First-principles data

Mn$_2$GeI$_6$, two-dimensional crystal by HSE => electron affinity χ 2.8 eV